According to PBEsol, the (100) surface of CaAu2Si2 in I4/mmm (10.8 Å film) has an average DOS within approximately ±0.2 eV of the Fermi level of 0.418 states/eV per atom.
At the rev-vdW-DF2 level, a slab cut parallel to the (110) plane of FeSi (roughly 14 angstroms thick) shows an average DOS within approximately ±0.2 eV of the Fermi level of 0.376 states/eV per atom.
At the r2SCAN level, the (100) surface plane of Mg2YIn3 in Cmmm, no. 65 (slab thickness = 9.0 Å) shows an average DOS within approximately ±0.2 eV of the Fermi level of 0.575 states/eV per atom.
At the WC level, the (110) surface plane of Ti2FeCoSb2 in I-42d, no. 122 (slab thickness = 6.2 Å) shows an average DOS within approximately ±0.2 eV of the Fermi level of 0.751 states/eV per atom, a spin polarization P close to the Fermi level of -35.46 % and a max. atomic spin moment m_s of 1.701 μB.
At the r2SCAN level, a (001) film of Mg2Sc2Zr (about 11 Å thick (on the ordered crystal's own axes)) shows an average DOS within approximately ±0.2 eV of the Fermi level of 0.931 states/eV per atom.
According to r2SCAN, the (110) surface plane of Ti2TaNb8 in C2/m, no. 12 (slab thickness = 8.6 Å) has an average DOS within approximately ±0.2 eV of the Fermi level of 1.343 states/eV per atom.
According to PBEsol, the (100) surface of CoGaGe in P4/nmm (11.8 Å film) has an average DOS within approximately ±0.2 eV of the Fermi level of 0.488 states/eV per atom, a spin polarization P close to the Fermi level of 3.89 % and a max. atomic spin moment m_s of 0.102 μB.
At the r2SCAN level, the (101) surface of SrNi4Sn2 in I4/mcm (5.5 Å film) shows an average DOS within approximately ±0.2 eV of the Fermi level of 0.781 states/eV per atom.
At the r²SCAN+D3(BJ) level, a sheet of PtNb2Se6 in C2/m (1 layer) shows an average DOS within approximately ±0.2 eV of the Fermi level of 0.182 states/eV per atom.
According to PBEsol, a slab cut parallel to the (001) plane of CaPdIn2 (≈8 Å thick, In → Cd substitution at the outermost In sites) has an average DOS within approximately ±0.2 eV of the Fermi level of 0.478 states/eV per atom.
According to vdW-DF-cx, the (11-20) surface plane of Ca2Cu3 in P-3m1, no. 164 (slab thickness = 8.2 Å) has an average DOS within approximately ±0.2 eV of the Fermi level of 0.509 states/eV per atom.
According to r2SCAN, the (001) surface of NbV6Mo2 in C2/m (8.7 Å film) has an average DOS within approximately ±0.2 eV of the Fermi level of 1.319 states/eV per atom.
At the BEEF-vdW level, the (100) surface plane of Ti3Bi in I4/mcm, no. 140 (slab thickness = 10.7 Å) shows an average DOS within approximately ±0.2 eV of the Fermi level of 1.326 states/eV per atom.
At the r²SCAN+rVV10 level, the (100) surface plane of ScNi2Ge2 in I4/mmm, no. 139 (slab thickness = 3.9 Å) shows an average DOS within approximately ±0.2 eV of the Fermi level of 0.625 states/eV per atom.
At the r2SCAN level, the (101) surface plane of Ti5Rh4Pt in P4/mmm, no. 123 (slab thickness = 11.4 Å) shows an average DOS within approximately ±0.2 eV of the Fermi level of 0.925 states/eV per atom.
At the HSE06 level, the (010) surface plane of K2N2F in C2/m, no. 12 (slab thickness = 5.7 Å) shows an average DOS within approximately ±0.2 eV of the Fermi level of 0.361 states/eV per atom.
According to r²SCAN+SOC, the (100) surface plane of Nb5In2 in C2/m, no. 12 (slab thickness = 14.9 Å) has an average DOS within approximately ±0.2 eV of the Fermi level of 0.766 states/eV per atom.
At the PBEsol level, the (010) surface plane of Ti5NbCo6 in Immm, no. 71 (slab thickness = 9.7 Å) shows an average DOS within approximately ±0.2 eV of the Fermi level of 0.956 states/eV per atom.
According to PBEsol, the (100) surface of LuMn2Ge2 in I4/mmm (3.8 Å film) has an average DOS within approximately ±0.2 eV of the Fermi level of 0.711 states/eV per atom, a spin polarization P close to the Fermi level of -36.57 % and a max. atomic spin moment m_s of 2.780 μB.
At the PBEsol level, the (110) surface of HfZr3NbN5 in I4mm (4.5 Å film) shows an average DOS within approximately ±0.2 eV of the Fermi level of 0.475 states/eV per atom.
At the r2SCAN level, NbW2 in Cmmm shows an average DOS within approximately ±0.2 eV of the Fermi level of 0.417 states/eV per atom.
At the r²SCAN+D3(BJ)-ATM level, the (101) surface of L10 VIr in P4/mmm (17.4 Å film) shows an average DOS within approximately ±0.2 eV of the Fermi level of 0.663 states/eV per atom.
According to PBEsol, the (010) surface plane of NiAgSe3 in C2/m, no. 12 (slab thickness = 17.3 Å) has an average DOS within approximately ±0.2 eV of the Fermi level of 0.594 states/eV per atom.
According to rVV10, the (001) surface plane of Ti2ZnN in Cmcm, no. 63 (slab thickness = 4.1 Å) has an average DOS within approximately ±0.2 eV of the Fermi level of 0.808 states/eV per atom.